Simulation summary

r2SCAN gives a Zn atom (bonded to 4 O; 2.80 Å from the defect) at an O vacancy holding two H (charge 0; as two H on metals; the missing O was bonded to 4 In; nearest metals In at 2.1 Å, In at 2.3 Å, In at 2.3 Å, In at 2.5 Å and Zn at 3.5 Å) in amorphous InGaZnO4 of low density (5.53 g/cm³) (remark: not checked against measurements; a learned potential made the glass; the structure isn't a minimum in HSE06; with the core hole its sign may differ) an initial-state Zn 1s core-level binding energy shift relative to the Zn average in the defect-free film of 0.14 eV and a ΔE_B(Zn 1s, initial state) with respect to the same site in the defect-free cell of 0.12 eV.
r2SCAN gives S on O's site in α-Al2O3 [R-3c] (net spin 1 μB at charge +3 and 0 μB at charge +2, in a metastable form at charge +2) (remark: it has rearranged away from the named sites; one charge is never the lowest (negative U); one vibration describes it poorly; such barriers missed their lab check, and real ones can be far lower) an electron capture barrier from Marcus theory (initial charge state +3) of 1.91 eV, an E_b,p (classical, CC diagram, q = +2 before capture) of 0.10 eV and a Marcus barrier for valence-band hole capture by the +2 charge state of 0.14 eV.
PBEsol on r2SCAN geometries predicts that migration of the Ta interstitial in HfN [#225] (remark: not checked against measurements) has a barrier to long-range 3D migration of 1.50 eV and a highest saddle-point energy along the Ta diffusion path relative to bulk Ta of 13.32 eV.
r2SCAN+rVV10 gives an O atom (in C4H8O; bonded to C, and to Si of the surface) of reacted butanal (inserted into a surface Si-Si bond) on Si(100)-(2×1) with one OH and one H coadsorbed on each dimer in a non-alternating arrangement along the row (coverage = 0.85/nm2) (remark: other products may be lower) a d_O-C of 1.43 angstrom, an O–Si bond length to the surface of 1.64 angstrom and a z coordinate relative to the highest non-hydrogen atom of the slab without adsorbate of -0.5 angstrom.
r2SCAN+rVV10 predicts that a surface Al atom (bonded to 6 Ni and 4 Al, and to Cl of the adsorbate; level with the adsorbate-free surface's top heavy atom; one of 3 alike) beside reacted PCl3 (split into P (on Al and Ni) and 3 × Cl (on Al and Ni)) on bare NiAl (110) substrate (coverage = 1.08/nm2) (remark: other products may be lower) has a length of the shortest aluminum–nickel bond of 2.43 angstrom, a length of the longest aluminum–nickel bond of 2.58 angstrom, a smallest bond length d(Al–Al) of 2.81 angstrom, a max. Al-Al bond distance of 2.96 angstrom and a substrate–adsorbate bond distance d(Al–Cl) of 2.46 angstrom.
r2SCAN predicts that an In atom (bonded to 5 O; 3.06 Å from the defect) at an O vacancy holding one H (charge -1; as H on metal; the missing O was bonded to 2 In and 1 Zn; nearest metals In at 1.9 Å, Zn at 2.1 Å, In at 2.2 Å, In at 3.2 Å and Zn at 3.6 Å) in amorphous In-Zn oxide (In:Zn = 1:1) (remark: not checked against measurements; a learned potential made the glass; the structure isn't a minimum in HSE06; it may ionize in a larger cell; metals trap two of the electrons, and in HSE06 such forms are almost never as stable as charge +1; without the cell's charged background, about 0.2 eV higher per unit of positive charge; with the core hole its sign may differ) has an initial-state In 1s core-level binding energy shift relative to the In average in the defect-free film of -0.05 eV and a ΔE_B(In 1s, initial state) with respect to the same site in the defect-free cell of 0.13 eV.
PBEsol predicts that gamma-MoNi₃ (in the setting with a < b) (remark: not checked against measurements) has a ballistic conductance per unit area across the (001) plane of 0.397 ×10¹⁵ S/m², a ballistic conductance per unit area across the (100) plane of 0.485 ×10¹⁵ S/m², a ballistic conductance per unit area across the (010) plane of 1.20 ×10¹⁵ S/m², a ballistic conductance per unit area across the (110) plane of 0.833 ×10¹⁵ S/m², a ballistic conductance per unit area across the (101) plane of 0.471 ×10¹⁵ S/m² and a ballistic conductance per unit area across the (011) plane of 0.830 ×10¹⁵ S/m².
r2SCAN+rVV10 gives the reaction BuPO3H2 → O2P(OH)Bu* + H* (by O-H scission; BuPO3H2 = butylphosphonic acid) on bare Pt(111) slab (1.07 nm² supercell) (remark: its electronic state is in doubt) an atoms-in-molecules (AIM) charge of the reacting H atom at the transition state of 0.28 e.
transition-state theory on PBE0-D3(BJ) on r2SCAN+rVV10 geometries predicts that one CO2 molecule in amorphous SiOCN with 11 at.% H (Si₄₀O₄₀N₁₈C₁₀H₁₄ model) (remark: not checked against measurements; the glass is a bond-switching model; may hold only below about 10^3 Pa; for the intact gas, which may also react with the glass; uncertain by an order of magnitude or more; a real film may be far more permeable) has a common logarithm of the infinite-dilution permeability in mol m⁻¹ s⁻¹ Pa⁻¹ at T = 25 °C (median of 5 supercells) of -28.1.
r2SCAN-D4/SMD//B3LYP-D4 gives the aqueous oxidation of the Si-Si bond of SiH2(OH)-SiH2PH2 (a cluster model of phosphorus-doped silicon) by H2O2 (3 further explicit waters, etchant at 1 mol/L, an alternative to the lowest path found, multistep oxidation) (remark: this method missed its lab check) a Gibbs free energy barrier at 25 °C (largest rise from the reactants or any preceding minimum) of 63.1 kJ/mol.
r2SCAN gives an O atom (bonded to 1 In, 2 Ga and 1 Zn at 1.93 to 2.35 Å) in a-InGaZnO (In:Ga:Zn = 1:4:1) (melt-quench model no. 2, without defects) (remark: such values missed their lab check; a learned potential made the glass) a NQCC C_Q for ¹⁷O of -2.05 MHz and an EFG asymmetry parameter η of 0.34.
r2SCAN+rVV10 predicts that an AbA BcB CaC AbA BcB CaC homostructure of 6 MoSe₂ layers (atomic planes listed from the bottom, A/B/C for anions and a/b/c for cations) has a lattice const. (fixed to the 1L value) of 3.302 angstrom, an electrostatic potential jump from the vacuum below to the vacuum above of -249.6 mV and an out-of-plane 2D polarization (positive upward) of -2.210 pC/m.
r2SCAN ΔSCF on r2SCAN+rVV10 geometries gives a Hf atom (bonded to 4 Cl, and to 2 F of the surface) of intact adsorbed HfCl4 on surface-fluorinated (1̄11)-oriented monoclinic HfO₂ (fluorine areal density 18.3 nm⁻²) (coverage = 0.76/nm2) (remark: not checked against measurements; the surface is metastable, as it has a lower form; partly dissociated, with a bond stretched by over 18%; a bond of the surface opens; less sure for a transition metal in a compound) a ΔBE(Hf 4f7/2) vs. gas-phase HfCl₄ (reference Hf bonded to 4 Cl) of -0.61 eV, an initial-state contribution to the Hf 4f7/2 core-level shift relative to Hf bonded to 4 Cl in gas-phase HfCl₄ of 0.29 eV and a screening contribution to the Hf 4f7/2 binding energy shift with respect to Hf bound to 4 Cl atoms in gaseous HfCl₄ of -0.90 eV.
r2SCAN + Boltzmann transport with a constant mean free path predicts that Ba₂Pd₅Ge₄ [#64] (at the r2SCAN equilibrium geometry, lattice constants ordered c < a < b) (remark: this method missed its lab check; the bands' parts of the mean Hall coefficient nearly cancel, so unequal scattering could change even its sign; so anisotropic that a polycrystal's value can lie far from the mean) has a Hall carrier density at 295 K from the absolute value of the average Hall coefficient of 3.19 ×10²² cm⁻³ and a μ_Hall/ℓ (T = 295 K, MFP ℓ in nm) of 0.674 cm²/Vs.
DD-RSH-CAM gives the point defect Mo(Al) in alpha-AlF₃ (remark: less sure for a partly filled d or f shell; the carriers may be the host's own; a charge may not be stable; the host's gap may be too wide) a (2+/3+) triple donor level above the valence band of 2.44 eV and a (2+/3+) triple donor level below the conduction band of 13.08 eV.
PBE0-D3(BJ) gives gaseous AlCl3(PMe3) a total dipole moment of 7.64 D, a highest occupied molecular orbital (HOMO) energy of -8.10 eV, a calculated H-L gap of 7.45 eV, a zero-point vibrational energy of 313.9 kJ/mol, a S°_298 of 471 J/(mol K) and a calculated harmonic wavenumber of the strongest IR absorption band of 548 1/cm.
r2SCAN+rVV10 predicts that the reaction HF(g) → F(surface) + 1/2 H2(g) on diamond(100) slab with F surface coverage of 15.8 atoms per square nanometre, built from the bare (2×1) surface with symmetric dimers (1.01 nm² surface cell) (remark: this method missed its lab check on metals; r2SCAN+rVV10's magnetism here may be an artefact) has a coverage-averaged reaction energy, 0 → this coverage of -1.00 eV.
RPBE ΔSCF on r2SCAN+rVV10 geometries predicts that a C atom (bonded to 3 H and Hf; one of 2 alike) of intact adsorbed HfCp2Me2 on Ru(0001) (clean surface) (coverage = 0.99/nm2) (remark: not checked against measurements; at best metastable, as a reacted form is lower; the hole is probably overscreened in this small cell; a charge-transfer final state, so the main line may lie higher) has a core-level C 1s binding-energy shift (relative to C bonded to 3 H and Hf in gaseous HfCp2Me2, after adding the adsorbate-free surface's work function) of 0.12 eV.
r2SCAN-D4//ωB97X-D3(BJ) predicts that the reaction IrCl(CO)(g) → IrCl(g) + CO(g) (remark: not checked against measurements) has a bond strength (BDE, 0 K) of 2.95 eV.
ωB97M-V/C-PCM//B3LYP-D4 gives the aqueous cleavage of the Si-O bond of SiF3-OAs(OH)2 (a cluster model of arsenic-doped oxide) by HF with H3O⁺ (3 extra explicit H2O, [preassociated etchant] = 1 M, associative mechanism) (remark: this method missed its lab check; the change with temperature is unreliable) a log₁₀(k_TST/s⁻¹) per bond (80 °C, [preassociated etchant] = 1 M) of 4.9.
r2SCAN+rVV10 gives an adatom of H on free-standing monolayer 1T-SnSe2 (remark: a shallow level, mostly set by the cell's size; depends on the cell's size; such values missed their lab check) a (0/+) donor level above the valence band of 0.78 eV, a (0/+) donor level below the conduction band of 0.33 eV and an ε(+1/0) vs. vacuum of -5.56 eV.
ωB97X-D3(BJ) predicts that the gas-phase reaction HN(CH3)2 + cyclo[OSiH2OSiH2] → CH3N(CH3)SiH2OSiH2OH (second reactant: a molecular model of a siloxane ring of two Si; surface modeled: silica) has a H–N interatomic distance for the bond that reacts in the first reactant of 1.01 angstrom, a first-reactant Mayer bond order for the H–N bond that undergoes reaction of 0.98, a length of the reacting Si–O bond in the second reactant of 1.68 angstrom, a Mayer bond order of the reacting Si-O bond in the second reactant of 1.06 and a partial atomic charge (Hirshfeld) on the reacting silicon of the second reactant of 0.5 e.
HSE06 ΔSCF on r2SCAN+rVV10 geometries gives a Cl atom (in Cl3Hf; bonded to Hf; accepting an H bond from O) of the adsorbed product of the step O-H* + HfCl4 → O-HfCl3* + HCl on hydroxylated β-Ga2O3(010), with 5.8 terminal OH and 5.8 bridging OH per nm² (coverage 0.73 per nm²) (remark: not checked against measurements; the product may have lower forms) a Cl 2p3/2 XPS chemical shift referenced to the Cl atom bonded to Hf in the free HfCl₄ molecule of -1.92 eV.
LC-ωPBE-D3(BJ)/SMD//B3LYP-D4 predicts that the cleavage of the Si–N bond of the silicon nitride cluster model Si(NHSiH₃)₂(OH)-NHSiH₃ by H₃PO₄ in aqueous solution (1 M etchant, 3 more waters treated explicitly, associative channel) (remark: this method missed its lab check) has a free energy of the pre-reaction complex with respect to the isolated reactants at 25 °C of 23.4 kJ/mol, a ΔG for forming the first intermediate, an adduct, from the separate reactants at 25 °C of 16.6 kJ/mol, a ΔG(separated reactants → TS2) at 25 °C (H transfer) of 22.7 kJ/mol, a ΔG of the second intermediate vs. separated reactants (adduct, 25 °C) of 11.3 kJ/mol, a Gibbs free energy change from the isolated reactants to transition state 3 (silicon–nitrogen bond scission) at 25 °C of 25.0 kJ/mol and a Gibbs free energy of the product complex relative to the separated reactants at 25 °C of -33.2 kJ/mol.
HSE06-D3(BJ)//r2SCAN+rVV10 gives the reaction [C4H12NSi]H* + HfCl4 → [C4H12NSi]HfCl3* + HCl at a full inhibitor layer of bis(dimethylamino)dimethylsilane (bound by SiMe2(NMe2)2 + 2 H* → SiC4H13N* + C2H7N; 2.0 per nm²) on amorphous WO₃ surface bearing 4.1 OH groups per square nanometer, a model of the native oxide on W metal (1.46 nm² supercell) (remark: not checked against measurements; from a constrained structure, not a true saddle; one patch of a glass that a learned potential made; other bonds change too; the products lie above the transition state; the reference layer relaxed to a lower form) a TS energy relative to separated reactants of -0.30 eV.
r2SCAN with HSE06 band edges predicts that Pd on Y's site in cubic Y2O3 [Ia-3] (on the 8a site with 6 O neighbours at a mean 2.28 Å) has a max. stable charge state q of 1 e and a lowest stable defect charge state of -3 e.
optB88-vdW//rev-vdW-DF2 predicts that C2H6 adsorbed on Ir(111) (remark: the same calculation in rev-vdW-DF2 missed its lab check on binding energies) has a Gibbs free energy change on adsorption (harmonic) at 200 °C and 10 Pa of 0.64 eV, a Gibbs free energy change on adsorption (harmonic) at 300 °C and 10 Pa of 0.83 eV and a Gibbs free energy change on adsorption (harmonic) at 400 °C and 10 Pa of 1.02 eV.
When CuGa2 (P4/mmm) is measured, a = 2.83, c = 5.839 Å (θ, tetragonal). PBEsol gives theta-CuGa2 [P4/mmm] an a-axis lattice constant of 2.8019 angstrom and a c-axis lattice parameter of 5.7466 angstrom.
r2SCAN+rVV10//rev-vdW-DF2 gives the reaction Ti(CH3CH(CH3)O)* → Ti(CH3C(CH3)O)* + H* on Al-terminated Al3Ti(110) (remark: the same calculation in rev-vdW-DF2 missed its lab check; the barrier may be too low, as DFT didn't follow the whole path) a forward activation barrier from the adsorbed reactant of 1.04 eV.
rev-vdW-DF2 predicts that AlH(N(CH3)3) adsorbed on Al-terminated γ-TiAl(110) (remark: this method missed its lab check) has a ΔE_form (ref. Al(s), CH₄(g), NH₃(g), H₂(g)) of 1.33 eV.
rev-vdW-DF2 gives the band of the Si-O stretch of OH bonded to Hf and Si (mixed with the motion of the slab's own bonds; one mode per cell) at the reacting site before the step O-HfCl3* + H2O → O-HfCl2(OH)* + HCl (earlier: HfCl4 binds at O-H and loses Cl as HCl) on (101)-oriented alpha-cristobalite SiO₂ with 4.9 Q3 Si-OH surface sites per nm² (cell area 1.6 nm²) (remark: such values missed their lab check in r2SCAN+rVV10; less sure, as it couples to atoms that were held) a harmonic frequency ω of 799 1/cm.
B2GP-PLYP-D3(BJ)//ωB97X-D3(BJ) predicts that Cl⁻ formation from gaseous ZrCl₃(O₂CH) by electron-induced ion-pair dissociation, leaving ZrCl₂(O₂CH)⁺ (remark: not checked against measurements) has a thermochemical threshold E_th(0 K) of 8.26 eV.